First-principles data

[r2SCAN on r2SCAN+rVV10 geometries] bare Ta(110), surface Ta atom (bonded to 10 Ta, and to Si of the adsorbate; level with the adsorbate-free surface's top heavy atom) beside reacted SiH3(NiPr2) (split into C6H14NSi (on Ta) and 3 × H (on Ta)), coverage 0.81 per nm² (remark: other products may be lower): Bader charge on Ta in the ground state = 0.01 e, q_Bader(Ta) with the core hole (hole charge included) = -0.75 e
[HSE06-D3(BJ)//r2SCAN+rVV10 with a ωB97M-V cluster correction] amorphous SiO2 with a surface OH concentration of 4.1 × 10¹⁴ cm⁻², etch step (*O)SiF3 + CHF3(g) → *OCHF2 + SiF4(g) (CHF3 breaking the last Si-O back bond; once the site has reacted with 2 HF), Si center with bond distances of 1.56, 1.57 and 1.57 Å to F and 1.60 Å to O before reaction, 1.60 Å bond cleaved, 1.45 nm² simulation cell (remark: not checked against measurements; one patch of a glass that a learned potential made; one site of one small amorphous model; the surface is metastable, as it has a lower form): energy of adsorption before reaction (negative = favourable) = -0.27 eV, reaction energy from separated reactants to separated products = 0.23 eV, energy change on forming the adsorbed products from the separated reactants = -0.10 eV
[HSE06+D3(BJ)//r2SCAN+rVV10] a 2-atom Re cluster on hydroxylated monoclinic HfO2(-111), with 2.3 terminal OH and 2.3 bridging OH per nm², lowest form found, including any reaction with the surface (remark: the same calculation in r2SCAN+rVV10 missed its lab check; it reacts with the surface, and a lower structure may well be missing): E_b = (E_slab + n E_atom − E_cluster/slab)/n = 3.40 eV
[HSE06 ΔSCF on r2SCAN+rVV10 geometries] AlN(10-10) with one OH on each surface Al atom and one H on each surface N atom, Cl atom (bonded to B; accepting an H bond from O; one of 3 alike) of intact adsorbed BCl3, 1.08 nm⁻² coverage (remark: its lab check passed, but had no case like this; the surface is metastable, as it has a lower form; a bond of the surface opens): Cl 2p3/2 BE (vs. E_vac of the adsorbate-free surface, one-point calibration to experiment) = 203.35 eV